ordered CuIn₀.₅Ga₀.₅O₂ [P-3m1] / DFT (r2SCAN) / nearest-neighbour Cu–O distance: 1.84 Å / nearest-neighbour Ga–O distance: 2.04 Å / nearest-neighbour In–O distance: 2.14 Å
Nb₂SnO₆ [R3m] / DFT (r2SCAN) / nearest-neighbour Nb–O distance: 1.82 Å / nearest-neighbour Sn–O distance: 2.17 Å
MnAgAs₂O₇ [C2] / r²SCAN+U / nearest-neighbour As–O distance: 1.65 Å / nearest-neighbour Mn–O distance: 1.92 Å / nearest-neighbour Ag–O distance: 2.28 Å
AlPtHf [P-62c] / DFT (r2SCAN) / nearest-neighbour Pt–Al distance: 2.57 Å / nearest-neighbour Hf–Pt distance: 2.78 Å
Ta₃SBr₇ [Cm] / r²SCAN+rVV10 / nearest-neighbour Ta–S distance: 2.39 Å / nearest-neighbour Ta–Br distance: 2.54 Å
Na3AlH6 [P21/c] / DFT (r2SCAN) / nearest-neighbour Al–H distance: 1.75 Å / nearest-neighbour Na–H distance: 2.21 Å
rock-salt InN [Fm-3m] / DFT (r2SCAN) / nearest-neighbour In–N distance: 2.33 Å
GdOF [R-3m] / DFT (r2SCAN) / nearest-neighbour Gd–O distance: 2.30 Å / nearest-neighbour Gd–F distance: 2.47 Å
CuLaBaS₃ [Pnma] / DFT (r2SCAN) / nearest-neighbour Cu–S distance: 2.32 Å / nearest-neighbour La–S distance: 2.92 Å / nearest-neighbour Ba–S distance: 3.15 Å
Te₂Se [P6₃mc] / r²SCAN+rVV10 / nearest-neighbour Te–Se distance: 2.85 Å / nearest-neighbour spacing d(Te–Te): 3.01 Å
Sc₂Zn₂O₅ [R3m] / DFT (r2SCAN) / nearest-neighbour Sc–O distance: 1.93 Å / nearest-neighbour Zn–O distance: 1.95 Å
Sr(OH)I [Pnma] / DFT (r2SCAN) / nearest-neighbour O–H distance: 0.96 Å / nearest-neighbour Sr–O distance: 2.46 Å / nearest-neighbour H–I distance: 3.05 Å
Cu2WSe4 [I-42m] / r²SCAN+rVV10 / nearest-neighbour W–Se distance: 2.36 Å / nearest-neighbour Cu–Se distance: 2.41 Å
Zn₃SeS₂ [Cc] / DFT (r2SCAN) / nearest-neighbour Zn–S distance: 2.33 Å / nearest-neighbour Zn–Se distance: 2.43 Å
LuB₂C₂ [P4/mbm] / DFT (r2SCAN) / nearest-neighbour B–C distance: 1.51 Å / nearest-neighbour Lu–C distance: 2.63 Å
GeTaF₇ [P2₁] / r²SCAN+rVV10 / nearest-neighbour Ta–F distance: 1.86 Å / nearest-neighbour Ge–F distance: 1.95 Å
CaO2 [C2/c] / DFT (r2SCAN) / nearest-neighbour spacing d(O–O): 1.49 Å / nearest-neighbour Ca–O distance: 2.39 Å
CoSr₂LiN₂ [P4₂/mnm] / DFT (r2SCAN) / nearest-neighbour Co–N distance: 1.79 Å / nearest-neighbour Li–N distance: 2.01 Å / nearest-neighbour Sr–N distance: 2.64 Å
TaSr₃LiO₆ [R-3c] / DFT (r2SCAN) / nearest-neighbour Ta–O distance: 2.00 Å / nearest-neighbour Li–O distance: 2.30 Å / nearest-neighbour Sr–O distance: 2.47 Å
ordered Cd₀.₇₅Zn₀.₂₅O [Pmn2₁] / DFT (r2SCAN) / nearest-neighbour Zn–O distance: 1.97 Å / nearest-neighbour Cd–O distance: 2.18 Å
AgTeO₄ [P2₁/c] / DFT (r2SCAN) / nearest-neighbour Te–O distance: 1.90 Å / nearest-neighbour Ag–O distance: 2.12 Å
NiTe [R-3m] / r²SCAN+rVV10 / nearest-neighbour Ni–Te distance: 2.47 Å
NiSrTeO₆ [P312] / r²SCAN+U / nearest-neighbour Ni–O distance: 1.87 Å / nearest-neighbour Te–O distance: 1.93 Å / nearest-neighbour Sr–O distance: 2.52 Å
ZnNa₆S₄ [P6₃mc] / DFT (r2SCAN) / nearest-neighbour Zn–S distance: 2.35 Å / nearest-neighbour Na–S distance: 2.73 Å
VZrO₄ [C2/m] / r²SCAN+U / nearest-neighbour V–O distance: 1.68 Å / nearest-neighbour Zr–O distance: 2.02 Å
Cd₃PrP₃ [P6₃/mmc] / DFT (r2SCAN) / nearest-neighbour Cd–P distance: 2.48 Å / nearest-neighbour Pr–P distance: 2.99 Å
Hg3BeTe4 [P-43m] / r²SCAN+rVV10 / nearest-neighbour Be–Te distance: 2.47 Å / nearest-neighbour Hg–Te distance: 2.82 Å
NaPO3NH3 [P63] / DFT (r2SCAN) / nearest-neighbour N–H distance: 1.04 Å / nearest-neighbour P–O distance: 1.51 Å / nearest-neighbour Na–O distance: 2.39 Å
keatite (SiO2) [P43212] / DFT (r2SCAN) / nearest-neighbour Si–O distance: 1.61 Å
Ge2SiS6 [Ibam] / DFT (r2SCAN) / nearest-neighbour Si–S distance: 2.13 Å / nearest-neighbour Ge–S distance: 2.23 Å
Gd3Bi5O12 [I-43m] / DFT (r2SCAN) / nearest-neighbour Bi–O distance: 2.07 Å / nearest-neighbour Gd–O distance: 2.30 Å
YRhTeO6 [P-31c] / DFT (r2SCAN) / nearest-neighbour Te–O distance: 1.94 Å / nearest-neighbour Rh–O distance: 2.03 Å / nearest-neighbour Y–O distance: 2.29 Å